Q: What does PBEsol give for Sc2SiO5 [Pnma, #62] (remark: doubtful)?
A: The harmonic average of the effective mass of holes over crystal directions is 4.676 m_e.